r2SCAN gives SrAg2TiS4 (I-42m) a calculated smallest direct gap of 0.47 eV.
r2SCAN gives CoMn5N4 (P4/mmm) a total magnetic moment per atom of 0.2 Bohr magnetons per atom.
r²SCAN+rVV10 predicts that NaBi3Se5 (C2/m) has a lowest optic-mode frequency ω_opt,min of 16 cm^-1 and a maximum phonon frequency ω_max at Γ (with NAC) of 246 cm^-1.
r²SCAN+rVV10 predicts that ordered Mg0.5Zn0.5As (Pca21) has a density of 4.81 g/cm^3 and an atomisation energy per atom of 2.78 eV atom⁻¹.
r2SCAN predicts that ZrW2N4 (Pbcn) has a volume of 11 Å³/atom.
Ziman's formula (on r²SCAN's electron-phonon coupling, with PBEsol's spin-orbit correction) gives La2ZnSb4 (P-4m2) (spin-orbit: if heavy) a phonon-limited TCR at room temperature (r2SCAN, including any SOC correction) of 0.344 % per K.
r²SCAN+U gives BaYCu11O8 (P2221) a bulk modulus K of 77 GPa.
r²SCAN+rVV10 gives Au3Sn2Si3P6 (I-43m) a total magnetic moment per atom of 0.0 Bohr magnetons per atom.